Computed values

Formula	Case	Functional	Remark	E_TS relative to the gas-phase reactant [eV]
elementary step NH3* → NH2* + H* on the Ru(10-15) surface precovered by 1.2 chd nm⁻²	1.69 nm² cell, chd: 1,3-cyclohexadiene	rev-vdW-DF2	this method missed its lab check on clean surfaces' barriers; any barrier to entering the layer is left out	-0.17